Computed values

GGA-PBEsol gives the (001) surface of Zr2CuGe4 (Cmcm) (7.5 Å slab) an E_vac − EF of 4.25 eV. r²SCAN+SOC predicts that the (110) surface of CaMgLa2 (P4mm) (10.4 Å slab) has an E_vac − EF of 2.83 eV. r²SCAN+SOC gives the (101) surface of PdAgSn4 (P4/mmm) (7.6 Å film) an E_vac − EF of 4.30 eV. r²SCAN+SOC gives the (110) surface of HfIrSn (F-43m) (11.1 Å slab) an E_vac − EF of 4.17 eV. GGA-PBEsol predicts that the (001) surface of Fe2Pd8Au (C2/m) (11.8 Å slab) has an E_vac − EF of 4.63 eV. GGA-PBEsol gives a (010) film of SrMg5In6 (about 7 Å thick ({110} on the underlying tetragonal axes), with Al for the outermost In) an E_vac − EF of 3.82 eV. r²SCAN predicts that the (001) surface of TaPt (Pmma) (9.9 Å slab) has an E_vac − EF of 4.07 eV. HSE gives the (110) surface of Nb3SiN (Cmcm) (9.4 Å slab) an E_vac − EF of 3.78 eV. r²SCAN gives the (11-20) surface of PtCu4Ga (P-3m1) (8.3 Å slab) an E_vac − EF of 4.89 eV. r²SCAN predicts that the (100) surface of Ag8In3 (C2/m) (13.5 Å film) has an E_vac − EF of 4.11 eV. r²SCAN gives the (10-11) surface of BaGa3 (P63/mmc) (14.5 Å slab) an E_vac − EF of 3.57 eV. r²SCAN gives a (100) thin film of Mg2Ag2In (~8 Å thick, indexed on the ordered crystal's axes, outermost Ag replaced by Au) an E_vac − EF of 4.00 eV. HSE gives the (110) surface of LaSb (P4/mmm) (17.5 Å film) (remark: doubtful) an E_vac − EF of 3.47 eV. r²SCAN predicts that a (100) thin film of Sr2RhCuO6 (film thickness ~10 Å) (remark: doubtful) has an E_vac − EF of 5.26 eV. r²SCAN-L gives a two-dimensional crystal of Ta5S8 (C2/m) (layer count 2) an E_vac − EF of 5.79 eV. DFT-LDA predicts that the (100) surface of Mg4PdAl (I422) (6.7 Å film) has an E_vac − EF of 3.47 eV.